Calculated properties

PBEsol predicts that Al3 B1 W8 (P422, No. 89) (remark: without LO-TO splitting) has a top zone-centre optical mode of 575 1/cm.
PET-OMAD-S (machine-learned potential) gives Ba2MgSe2Cl2 (I4/mmm) (remark: without LO-TO splitting) a top zone-centre optical mode of 304 1/cm.